DFT results

compound & space group & case & expt. & method & remark & result \\
\hline
YbPtBi & F-43m & - & - & r²SCAN+rVV10 & - & formation energy from the elements -1.0 eV/atom \\
10^17.65 cm⁻³ P-doped ZnTe from growth at 450 °C and anion share 0.35 & - & - & - & HSE (33% exact exchange) defect energies in mass action & an upper limit & base-10 logarithm of the compensating charge per cubic centimeter 12 \\
cubic Th3BaCN3 & Pm-3m & - & - & DFT (PBE) & - & volume per atom 19 A^3/atom \\
NbSBr & I-4m2, tetragonal & - & - & DFT (r2SCAN) & - & net spin moment 0.0 μB/atom \\
CsAgCu$_{2}$S$_{2}$ & C2/m, monoclinic & - & - & DFT (r2SCAN) & - & density 4.17 g cm⁻³; E$_{hull}$ (compound itself excluded from the hull) -3 meV per atom; cohesive energy E$_{c}$ 3.47 eV/atom \\
LaMg2PdSi & I4/mmm & - & - & DFT (r2SCAN) & - & volume per atom 21 A^3/atom \\
TlAs$_{4}$O$_{6}$Br & P6/mmm, hexagonal & - & - & hybrid DFT (HSE06) & - & calculated band gap E$_{g}$ 4.3 eV \\
CsPaO3 & Pm-3m & (110) surface & - & DFT (r2SCAN) & - & surface energy per unit area 0.9 J/m² \\
Pb & Fm-3m & (331) surface & Pb (Fm-3m): work function = 3.94 eV (contact potential) & DFT (PBE) & - & work function Φ 3.7 eV \\
CsCl-type TiRu & - & - & - & r²SCAN+rVV10 & - & net spin moment 0.0 μB/atom \\
V$_{2}$CP MAX phase(10-12) & - & - & - & r²SCAN+rVV10 & - & surface energy per unit area 2.7 J/m² \\
BaSrAuSn(110) & F-43m, cubic & - & - & DFT (r2SCAN) & - & work function Φ 2.8 eV \\